{"formula": "hexagonal SiC", "sg": "P6₃mc, hexagonal", "case": "substitutional Mo on the Si site at the C core of the basal 90° Shockley partial dislocation, 4H polytype, Burgers vector 1/3⟨1-100⟩, line along ⟨11-20⟩, glide plane (0001), core structure: glide set, with the single-period reconstruction, one defect per 12.3 Å of line", "xc": "HSE06 on r²SCAN geometries", "remark": "the same calculation in r2SCAN missed its lab check in Si; the clean core has a lower form, which was corrected for", "binding energy to the dislocation (positive if they attract, charge 0) [eV]": 1.85, "binding energy to the dislocation (positive if they attract, charge +2) [eV]": 1.61, "binding energy to the dislocation (positive if they attract, charge +1) [eV]": 1.44}